When antimony-doped wurtzite AlN (16.7% of cation sites) (single-domain, fully relaxed Al40Sb8N48 supercell, one special quasi-random structure) is calculated with PBEsol (remark: not checked against measurements; the gap is narrow, which makes responses unsure), the e33 is 0.97 C/m², the e31 is -0.23 C/m², the e15 is -0.20 C/m² and the e31,f is -0.53 C/m².
We ran r²SCAN+rVV10 on hexagonal wurtzite ZnO ((0001)-oriented film, ε = -3% (biaxial), monodomain) (remark: not checked against measurements) and found that its e33 is 1.00 C/m², its e31 is -0.86 C/m², its e15 is -0.67 C/m² and its e31,f is -1.32 C/m².